Simulation summary

Calculations on the point defect Pt<sub>Si</sub> in 4H-carborundum [P6<sub>3</sub>mc, no. 186] (4H phase, 1×10²⁰ cm⁻³ defects on Si h sites, charge state +2, without free-carrier scattering) with r2SCAN + T-matrix and Boltzmann transport (remark: this method missed its lab check on dopants that give free carriers) yield a mode-averaged phonon scattering rate at 2 THz due solely to defect-induced mass disorder of 4.2 ns⁻¹, a mode-averaged phonon scattering rate at 3 THz due solely to defect-induced mass disorder of 54 ns⁻¹, a mode-averaged phonon scattering rate at 4 THz due solely to defect-induced mass disorder of 760 ns⁻¹, a mode-averaged phonon scattering rate at 6 THz due solely to defect-induced mass disorder of 130 ns⁻¹, a mode-averaged phonon scattering rate at 8 THz due solely to defect-induced mass disorder of 62 ns⁻¹ and a mode-averaged phonon scattering rate at 12 THz due solely to defect-induced mass disorder of 68 ns⁻¹. With HSE06 (partly with r2SCAN force constants) + T-matrix and Boltzmann transport, we obtain for the point defect P<sub>O</sub> in IGZO (ZnInGaO<sub>4</sub>) [R3m, no. 160] (1 × 10²⁰ cm⁻³ defects in charge state +1, phosphorus relaxed away from the oxygen site surrounded by 3 Ga and 1 Zn, ordered structural model, phonon scattering by carriers ignored) (remark: the same calculation in r2SCAN missed its lab check on dopants that give free carriers; the real, disordered material conducts heat much less well) a mode-averaged phonon scattering rate at 0.5 THz due solely to defect-induced mass disorder of 0.00024 ns⁻¹, a mode-averaged phonon scattering rate at 1 THz due solely to defect-induced mass disorder of 0.0038 ns⁻¹, a mode-averaged phonon scattering rate at 1.5 THz due solely to defect-induced mass disorder of 0.019 ns⁻¹, a mode-averaged phonon scattering rate at 2 THz due solely to defect-induced mass disorder of 0.053 ns⁻¹, a mode-averaged phonon scattering rate at 3 THz due solely to defect-induced mass disorder of 0.33 ns⁻¹ and a mode-averaged phonon scattering rate at 4 THz due solely to defect-induced mass disorder of 0.95 ns⁻¹. With PBEsol (partly with r2SCAN force constants) + T-matrix and Boltzmann transport, we obtain for the point defect N<sub>O</sub> in β-gallia [C2/m, no. 12] (threefold-coordinated O site with two tetrahedral Ga neighbors, -1 charge state, free-carrier scattering neglected, defect concentration 1×10²⁰ cm⁻³) (remark: the same calculation in r2SCAN missed its lab check on dopants that give free carriers) a mode-averaged phonon scattering rate at 1.5 THz due solely to defect-induced mass disorder of 0.00033 ns⁻¹, a mode-averaged phonon scattering rate at 2 THz due solely to defect-induced mass disorder of 0.0012 ns⁻¹, a mode-averaged phonon scattering rate at 3 THz due solely to defect-induced mass disorder of 0.0074 ns⁻¹, a mode-averaged phonon scattering rate at 4 THz due solely to defect-induced mass disorder of 0.021 ns⁻¹ and a mode-averaged phonon scattering rate at 6 THz due solely to defect-induced mass disorder of 1.5 ns⁻¹. With PBEsol (partly with r2SCAN force constants) + T-matrix and Boltzmann transport, we obtain for Be on Mg's site in MgO [Fm-3m] (neutral, Be relaxed off the site, 1e20 defects/cm³) (remark: the same calculation in r2SCAN missed its lab check) a mode-averaged phonon scattering rate at 2 THz due solely to defect-induced mass disorder of 0.037 ns⁻¹, a mode-averaged phonon scattering rate at 3 THz due solely to defect-induced mass disorder of 0.19 ns⁻¹, a mode-averaged phonon scattering rate at 4 THz due solely to defect-induced mass disorder of 0.58 ns⁻¹, a mode-averaged phonon scattering rate at 6 THz due solely to defect-induced mass disorder of 2.9 ns⁻¹, a mode-averaged phonon scattering rate at 8 THz due solely to defect-induced mass disorder of 11 ns⁻¹ and a mode-averaged phonon scattering rate at 12 THz due solely to defect-induced mass disorder of 15 ns⁻¹. Calculations on Y on Hf's site in monoclinic HfO2 [P21/c] (charge -1, no free-carrier scattering, 1e20 defects/cm³) with r2SCAN + T-matrix and Boltzmann transport (remark: this method missed its lab check on dopants that give free carriers; the host's anharmonic force constants fit less well than usual) yield a mode-averaged phonon scattering rate at 1.5 THz due solely to defect-induced mass disorder of 0.29 ns⁻¹, a mode-averaged phonon scattering rate at 2 THz due solely to defect-induced mass disorder of 0.95 ns⁻¹, a mode-averaged phonon scattering rate at 3 THz due solely to defect-induced mass disorder of 6.5 ns⁻¹, a mode-averaged phonon scattering rate at 4 THz due solely to defect-induced mass disorder of 26 ns⁻¹, a mode-averaged phonon scattering rate at 6 THz due solely to defect-induced mass disorder of 39 ns⁻¹ and a mode-averaged phonon scattering rate at 8 THz due solely to defect-induced mass disorder of 49 ns⁻¹. With HSE06 (partly with r2SCAN force constants) + T-matrix and Boltzmann transport, we obtain for the point defect Pt<sub>Si</sub> in beta-trisilicon tetranitride (defect charge -4, Pt in a relaxed off-site position, scattering by free carriers excluded, 1e20 defects per cm³) (remark: the same calculation in r2SCAN missed its lab check on dopants that give free carriers; this method makes the pure crystal's conductivity far too high) a mode-averaged phonon scattering rate at 2 THz due solely to defect-induced mass disorder of 7.8 ns⁻¹, a mode-averaged phonon scattering rate at 3 THz due solely to defect-induced mass disorder of 110 ns⁻¹, a mode-averaged phonon scattering rate at 4 THz due solely to defect-induced mass disorder of 440 ns⁻¹, a mode-averaged phonon scattering rate at 6 THz due solely to defect-induced mass disorder of 140 ns⁻¹, a mode-averaged phonon scattering rate at 8 THz due solely to defect-induced mass disorder of 82 ns⁻¹ and a mode-averaged phonon scattering rate at 12 THz due solely to defect-induced mass disorder of 72 ns⁻¹. With PBEsol (partly with r2SCAN force constants) + T-matrix and Boltzmann transport, we obtain for the point defect Co<sub>Al</sub> in aluminium nitride (AlN) (q = -1, S = 3/2, without phonon–carrier scattering, n<sub>def</sub> = 1×10²⁰ cm⁻³) (remark: the same calculation in r2SCAN missed its lab check on dopants that give free carriers; leaves out scattering by the defect's spin or reorientation) a mode-averaged phonon scattering rate at 2 THz due solely to defect-induced mass disorder of 0.21 ns⁻¹, a mode-averaged phonon scattering rate at 3 THz due solely to defect-induced mass disorder of 1.3 ns⁻¹, a mode-averaged phonon scattering rate at 4 THz due solely to defect-induced mass disorder of 6.1 ns⁻¹, a mode-averaged phonon scattering rate at 6 THz due solely to defect-induced mass disorder of 88 ns⁻¹, a mode-averaged phonon scattering rate at 8 THz due solely to defect-induced mass disorder of 50 ns⁻¹ and a mode-averaged phonon scattering rate at 12 THz due solely to defect-induced mass disorder of 40 ns⁻¹. With r2SCAN + T-matrix and Boltzmann transport, we obtain for the point defect Si<sub>Ge</sub> in rutile germanium oxide (neutral charge state, defect density 1×10²⁰ cm⁻³) (remark: this method missed its lab check) a mode-averaged phonon scattering rate at 1.5 THz due solely to defect-induced mass disorder of 0.056 ns⁻¹, a mode-averaged phonon scattering rate at 2 THz due solely to defect-induced mass disorder of 0.17 ns⁻¹, a mode-averaged phonon scattering rate at 3 THz due solely to defect-induced mass disorder of 0.90 ns⁻¹, a mode-averaged phonon scattering rate at 4 THz due solely to defect-induced mass disorder of 3.6 ns⁻¹, a mode-averaged phonon scattering rate at 6 THz due solely to defect-induced mass disorder of 26 ns⁻¹ and a mode-averaged phonon scattering rate at 8 THz due solely to defect-induced mass disorder of 52 ns⁻¹. Calculations on the point defect Sb<sub>In</sub> in indium(III) arsenide (InAs) (1×10²⁰ cm⁻³ of defects in the +2 charge state, neglecting phonon-carrier scattering) with r2SCAN + T-matrix and Boltzmann transport (remark: this method missed its lab check on dopants that give free carriers; the host's gap nearly or wholly closes in this functional) yield a mode-averaged phonon scattering rate at 0.5 THz due solely to defect-induced mass disorder of 0.00024 ns⁻¹, a mode-averaged phonon scattering rate at 1 THz due solely to defect-induced mass disorder of 0.0076 ns⁻¹, a mode-averaged phonon scattering rate at 1.5 THz due solely to defect-induced mass disorder of 0.18 ns⁻¹ and a mode-averaged phonon scattering rate at 2 THz due solely to defect-induced mass disorder of 0.17 ns⁻¹. With r2SCAN + T-matrix and Boltzmann transport, we obtain for the point defect As<sub>O</sub> in zinc(II) oxide (ZnO) (1×10²⁰ cm⁻³ of defects in the -1 charge state, neglecting phonon-carrier scattering) (remark: this method missed its lab check on dopants that give free carriers; the longest shear waves are probably too slow) a mode-averaged phonon scattering rate at 0.5 THz due solely to defect-induced mass disorder of 0.010 ns⁻¹ and a mode-averaged phonon scattering rate at 1 THz due solely to defect-induced mass disorder of 0.16 ns⁻¹. With r2SCAN + T-matrix and Boltzmann transport, we obtain for O on As's site in zinc-blende GaAs [F-43m] (charge -1, O relaxed off the site, no free-carrier scattering, 1e20 defects/cm³) (remark: this method missed its lab check on dopants that give free carriers; rough, as a distortion around the defect is nearly unstable) a mode-averaged phonon scattering rate at 0.5 THz due solely to defect-induced mass disorder of 0.0076 ns⁻¹, a mode-averaged phonon scattering rate at 1 THz due solely to defect-induced mass disorder of 0.13 ns⁻¹, a mode-averaged phonon scattering rate at 1.5 THz due solely to defect-induced mass disorder of 0.75 ns⁻¹, a mode-averaged phonon scattering rate at 2 THz due solely to defect-induced mass disorder of 4.0 ns⁻¹, a mode-averaged phonon scattering rate at 3 THz due solely to defect-induced mass disorder of 19 ns⁻¹ and a mode-averaged phonon scattering rate at 4 THz due solely to defect-induced mass disorder of 6.4 ns⁻¹. Calculations on the point defect Pb<sub>Si</sub> in elemental silicon (Si) (neutral charge state, defect density 1×10²⁰ cm⁻³) with HSE06 (partly with r2SCAN force constants) + T-matrix and Boltzmann transport (remark: the same calculation in r2SCAN missed its lab check) yield a mode-averaged phonon scattering rate at 1 THz due solely to defect-induced mass disorder of 1.5 ns⁻¹, a mode-averaged phonon scattering rate at 1.5 THz due solely to defect-induced mass disorder of 14 ns⁻¹, a mode-averaged phonon scattering rate at 2 THz due solely to defect-induced mass disorder of 200 ns⁻¹, a mode-averaged phonon scattering rate at 3 THz due solely to defect-induced mass disorder of 140 ns⁻¹, a mode-averaged phonon scattering rate at 4 THz due solely to defect-induced mass disorder of 75 ns⁻¹ and a mode-averaged phonon scattering rate at 6 THz due solely to defect-induced mass disorder of 75 ns⁻¹. Calculations on the point defect Cu<sub>Al</sub> in corundum (aluminium oxide) (defect charge -2, Cu in a relaxed off-site position, scattering by free carriers excluded, 1e20 defects per cm³) with r2SCAN + T-matrix and Boltzmann transport (remark: this method missed its lab check on dopants that give free carriers) yield a mode-averaged phonon scattering rate at 2 THz due solely to defect-induced mass disorder of 0.15 ns⁻¹, a mode-averaged phonon scattering rate at 3 THz due solely to defect-induced mass disorder of 0.94 ns⁻¹, a mode-averaged phonon scattering rate at 4 THz due solely to defect-induced mass disorder of 4.4 ns⁻¹, a mode-averaged phonon scattering rate at 6 THz due solely to defect-induced mass disorder of 80 ns⁻¹, a mode-averaged phonon scattering rate at 8 THz due solely to defect-induced mass disorder of 84 ns⁻¹ and a mode-averaged phonon scattering rate at 12 THz due solely to defect-induced mass disorder of 37 ns⁻¹. Calculations on Au on C's site in C [Fd-3m] (neutral, 3 unpaired electrons, 1e20 defects/cm³) with PBEsol (partly with r2SCAN force constants) + T-matrix and Boltzmann transport (remark: the same calculation in r2SCAN missed its lab check; leaves out scattering by the defect's spin or reorientation; from a small supercell, whose images affect the defect strongly) yield a mode-averaged phonon scattering rate at 4 THz due solely to defect-induced mass disorder of 39 ns⁻¹, a mode-averaged phonon scattering rate at 6 THz due solely to defect-induced mass disorder of 1500 ns⁻¹, a mode-averaged phonon scattering rate at 8 THz due solely to defect-induced mass disorder of 180 ns⁻¹, a mode-averaged phonon scattering rate at 12 THz due solely to defect-induced mass disorder of 69 ns⁻¹, a mode-averaged phonon scattering rate at 16 THz due solely to defect-induced mass disorder of 54 ns⁻¹ and a mode-averaged phonon scattering rate at 24 THz due solely to defect-induced mass disorder of 80 ns⁻¹. With PBEsol (partly with r2SCAN force constants) + T-matrix and Boltzmann transport, we obtain for the point defect Hf<sub>Ga</sub> in gallium(III) phosphide (GaP) (1×10²⁰ cm⁻³ of defects in the +1 charge state, neglecting phonon-carrier scattering) (remark: the same calculation in r2SCAN missed its lab check on dopants that give free carriers; from a small supercell, whose images affect the defect strongly) a mode-averaged phonon scattering rate at 0.5 THz due solely to defect-induced mass disorder of 0.029 ns⁻¹, a mode-averaged phonon scattering rate at 1 THz due solely to defect-induced mass disorder of 0.69 ns⁻¹, a mode-averaged phonon scattering rate at 1.5 THz due solely to defect-induced mass disorder of 9.1 ns⁻¹, a mode-averaged phonon scattering rate at 2 THz due solely to defect-induced mass disorder of 120 ns⁻¹ and a mode-averaged phonon scattering rate at 3 THz due solely to defect-induced mass disorder of 27 ns⁻¹. With HSE06 (partly with r2SCAN force constants) + T-matrix and Boltzmann transport, we obtain for the point defect Zn<sub>Be</sub> in wurtzite beryllia [P6<sub>3</sub>mc, no. 186] (neutral charge state, defect density 1×10²⁰ cm⁻³) (remark: the same calculation in r2SCAN missed its lab check) a mode-averaged phonon scattering rate at 3 THz due solely to defect-induced mass disorder of 3.0 ns⁻¹, a mode-averaged phonon scattering rate at 4 THz due solely to defect-induced mass disorder of 16 ns⁻¹, a mode-averaged phonon scattering rate at 6 THz due solely to defect-induced mass disorder of 340 ns⁻¹, a mode-averaged phonon scattering rate at 8 THz due solely to defect-induced mass disorder of 120 ns⁻¹, a mode-averaged phonon scattering rate at 12 THz due solely to defect-induced mass disorder of 52 ns⁻¹ and a mode-averaged phonon scattering rate at 16 THz due solely to defect-induced mass disorder of 74 ns⁻¹. With PBEsol (partly with r2SCAN force constants) + T-matrix and Boltzmann transport, we obtain for the point defect Sn<sub>Ge</sub> in zinc blende GeSi (modeled as ordered, uncharged defects at 1E20/cm³) (remark: the same calculation in r2SCAN missed its lab check; the real, disordered material conducts heat much less well) a mode-averaged phonon scattering rate at 0.5 THz due solely to defect-induced mass disorder of 0.0050 ns⁻¹, a mode-averaged phonon scattering rate at 1 THz due solely to defect-induced mass disorder of 0.097 ns⁻¹, a mode-averaged phonon scattering rate at 1.5 THz due solely to defect-induced mass disorder of 0.75 ns⁻¹, a mode-averaged phonon scattering rate at 2 THz due solely to defect-induced mass disorder of 7.2 ns⁻¹, a mode-averaged phonon scattering rate at 3 THz due solely to defect-induced mass disorder of 21 ns⁻¹ and a mode-averaged phonon scattering rate at 4 THz due solely to defect-induced mass disorder of 16 ns⁻¹. Calculations on the point defect W<sub>Sn</sub> in cassiterite (stannic oxide) (1×10²⁰ cm⁻³ of defects in the +2 charge state, neglecting phonon-carrier scattering) with HSE06 (partly with r2SCAN force constants) + T-matrix and Boltzmann transport (remark: the same calculation in r2SCAN missed its lab check on dopants that give free carriers; the change in the bonds probably reaches beyond the atoms calculated) yield a mode-averaged phonon scattering rate at 1.5 THz due solely to defect-induced mass disorder of 0.30 ns⁻¹, a mode-averaged phonon scattering rate at 2 THz due solely to defect-induced mass disorder of 1.4 ns⁻¹, a mode-averaged phonon scattering rate at 3 THz due solely to defect-induced mass disorder of 19 ns⁻¹, a mode-averaged phonon scattering rate at 4 THz due solely to defect-induced mass disorder of 19 ns⁻¹, a mode-averaged phonon scattering rate at 6 THz due solely to defect-induced mass disorder of 14 ns⁻¹ and a mode-averaged phonon scattering rate at 8 THz due solely to defect-induced mass disorder of 11 ns⁻¹. Calculations on the point defect Fe<sub>Ga</sub> in gallium(III) nitride (GaN) (defect conc. 1E20/cm³, zero charge, 5 unpaired e⁻) with PBEsol (partly with r2SCAN force constants) + T-matrix and Boltzmann transport (remark: the same calculation in r2SCAN missed its lab check; leaves out scattering by the defect's spin or reorientation) yield a mode-averaged phonon scattering rate at 1 THz due solely to defect-induced mass disorder of 0.0019 ns⁻¹, a mode-averaged phonon scattering rate at 1.5 THz due solely to defect-induced mass disorder of 0.0099 ns⁻¹, a mode-averaged phonon scattering rate at 2 THz due solely to defect-induced mass disorder of 0.033 ns⁻¹, a mode-averaged phonon scattering rate at 3 THz due solely to defect-induced mass disorder of 0.20 ns⁻¹, a mode-averaged phonon scattering rate at 4 THz due solely to defect-induced mass disorder of 1.0 ns⁻¹ and a mode-averaged phonon scattering rate at 6 THz due solely to defect-induced mass disorder of 6.2 ns⁻¹.